First-principles data

Sr2AgCu3P4 [C222], Au substituting for Cu (5-fold site), 1 in 9 by DFT-HSE06 → DOS near E_F (about ±0.4 eV) 0.247 states/eV per atom
TiTaIr2Co4 [Pmm2], neutral Ta-on-Ti antisite, 32-atom cell by DFT-r2SCAN → average displacement of first-nearest-neighbor atoms away from the defect site 0.014 Å, maximum host-atom displacement 0.025 Å
Sr4Ir2CdIn3 [Cm] by HSE12s → DOS near E_F (about ±0.4 eV) 0.539 states/eV per atom, excess enthalpy over a mechanical mixture of C2/m Sr2IrCd2 and C2/m Sr2IrIn2 13.07 meV/atom
In [P4132], (001) surface, 8.1 Å film by GAM → workfunction 3.80 eV; vs measured: In (phase not stated): work function = 4.12 eV (polycrystal or average over low-index faces)